rev-vdW-DF2//r2SCAN+rVV10 predicts that GaEt3 adsorbed on a free sheet of graphene (coverage 0.77 per nm², intact) (remark: not checked against measurements) has an adsorption energy (negative if bound) of -0.67 eV.
r2SCAN+rVV10 predicts that CHF₃ on 1 ML H-capped Si(111) (one H atop each top Si) (0.87 intact molecules per nm²) (remark: not checked against measurements) has an adsorption energy (negative if bound) of -0.14 eV.